DFT results

Ga4As3N [P-43m]; DFT-PBE; energy of mixing from GaN and GaAs in the F-43m structure: 200 meV/atom